Simulation summary

The (110) surface of Ba2Se3 (I41md) (6.4 Å film) was studied in r2SCAN, where its conduction band minimum below the vacuum level equals 2.85 eV.